formula & symmetry & system & functional & remark & result \\
\hline
alpha-lithium alanate & - & valence-band holes & HSE06 + spin-orbit coupling & - & highest power factor over relaxation time (300 K) 9.4 ×10¹⁰ W/(m K² s); highest power factor over relaxation time (600 K) 23 ×10¹⁰ W/(m K² s); highest power factor over relaxation time (900 K) 34 ×10¹⁰ W/(m K² s) \\
AgCuAl₂Te₄ & No. 121 & n-type conduction & r²SCAN + spin-orbit coupling & The undoped crystal's own electrons and holes change the coefficient by 10 μV/K or more up to 10¹⁸ per cm³ at 900 K, and the second set's often at heavier doping and lower temperature too. Those values hang on the gap, and on giving electrons and holes the same relaxation time. r2SCAN usually makes a gap too narrow. HSE06 gives these bands a gap of 1.30 eV & highest power factor over relaxation time (300 K) 8.8 ×10¹⁰ W/(m K² s); highest power factor over relaxation time (600 K) 30 ×10¹⁰ W/(m K² s); highest power factor over relaxation time (900 K) 56 ×10¹⁰ W/(m K² s) \\
SrCa₅O₆ & No. 12 & n-type conduction & r²SCAN + spin-orbit coupling & - & highest power factor over relaxation time (300 K) 11 ×10¹⁰ W/(m K² s); highest power factor over relaxation time (600 K) 32 ×10¹⁰ W/(m K² s); highest power factor over relaxation time (900 K) 55 ×10¹⁰ W/(m K² s) \\
HgIn₄P₄S & No. 160 & n-type conduction & HSE06 + spin-orbit coupling & - & highest power factor over relaxation time (300 K) 1.2 ×10¹⁰ W/(m K² s); highest power factor over relaxation time (600 K) 3.2 ×10¹⁰ W/(m K² s); highest power factor over relaxation time (900 K) 5.7 ×10¹⁰ W/(m K² s) \\
bismuth selenide iodide (BiSeI) & No. 62 & valence-band holes & r²SCAN + spin-orbit coupling & The undoped crystal's own electrons and holes change the coefficient by 10 μV/K or more up to 10¹⁸ per cm³ at 900 K, and the second set's often at heavier doping and lower temperature too. Those values hang on the gap, and on giving electrons and holes the same relaxation time. r2SCAN usually makes a gap too narrow. HSE06 gives these bands a gap of 1.39 eV & highest power factor over relaxation time (300 K) 12 ×10¹⁰ W/(m K² s); highest power factor over relaxation time (600 K) 23 ×10¹⁰ W/(m K² s); highest power factor over relaxation time (900 K) 33 ×10¹⁰ W/(m K² s) \\
CuAlSnSe4 & I-4 & holes & HSE06 + spin-orbit coupling & - & highest power factor over relaxation time (300 K) 11 ×10¹⁰ W/(m K² s); highest power factor over relaxation time (600 K) 36 ×10¹⁰ W/(m K² s); highest power factor over relaxation time (900 K) 59 ×10¹⁰ W/(m K² s) \\
Ba₂SnSbAs & No. 11 & n-type conduction & r²SCAN + spin-orbit coupling & The undoped crystal's own electrons and holes change the coefficient by 10 μV/K or more up to 10¹⁸ per cm³ at 300 K, up to 10¹⁹ at 600 K and up to 10¹⁹ at 900 K, and the second set's often at heavier doping and lower temperature too. Those values hang on the gap, and on giving electrons and holes the same relaxation time. r2SCAN usually makes a gap too narrow. HSE06 gives these bands a gap of 0.28 eV & highest power factor over relaxation time (with a coefficient of at least 100 microvolt per K, 300 K) 3.0 ×10¹⁰ W/(m K² s); highest power factor over relaxation time (with a coefficient of at least 100 microvolt per K, 600 K) 9.1 ×10¹⁰ W/(m K² s); highest power factor over relaxation time (with a coefficient of at least 100 microvolt per K, 900 K) 20 ×10¹⁰ W/(m K² s) \\
stannite Cu₂CdSiTe₄ & - & valence-band holes & r²SCAN + spin-orbit coupling & The undoped crystal's own electrons and holes change the coefficient by 10 μV/K or more up to 10¹⁸ per cm³ at 600 K and up to 10¹⁹ at 900 K, and the second set's often at heavier doping and lower temperature too. Those values hang on the gap, and on giving electrons and holes the same relaxation time. r2SCAN usually makes a gap too narrow. HSE06 gives these bands a gap of 1.10 eV & highest power factor over relaxation time (300 K) 5.2 ×10¹⁰ W/(m K² s); highest power factor over relaxation time (600 K) 19 ×10¹⁰ W/(m K² s); highest power factor over relaxation time (900 K) 39 ×10¹⁰ W/(m K² s) \\
brucite MDH & No. 164 & n-type conduction & HSE06 + spin-orbit coupling & - & highest power factor over relaxation time (300 K) 2.8 ×10¹⁰ W/(m K² s); highest power factor over relaxation time (600 K) 7.8 ×10¹⁰ W/(m K² s); highest power factor over relaxation time (900 K) 14 ×10¹⁰ W/(m K² s) \\
Rb2CaH4 & I4/mmm & holes & r²SCAN + spin-orbit coupling & - & highest power factor over relaxation time (300 K) 21 ×10¹⁰ W/(m K² s); highest power factor over relaxation time (600 K) 30 ×10¹⁰ W/(m K² s); highest power factor over relaxation time (900 K) 33 ×10¹⁰ W/(m K² s) \\
LuSBr & No. 59 & valence-band holes & HSE06 + spin-orbit coupling & - & highest power factor over relaxation time (300 K) 4.9 ×10¹⁰ W/(m K² s); highest power factor over relaxation time (600 K) 16 ×10¹⁰ W/(m K² s); highest power factor over relaxation time (900 K) 29 ×10¹⁰ W/(m K² s) \\
zinc(II) sulfate (ZnSO₄) & No. 62 & n-type conduction & HSE06 + spin-orbit coupling & - & highest power factor over relaxation time (300 K) 2.9 ×10¹⁰ W/(m K² s); highest power factor over relaxation time (600 K) 7.9 ×10¹⁰ W/(m K² s); highest power factor over relaxation time (900 K) 14 ×10¹⁰ W/(m K² s) \\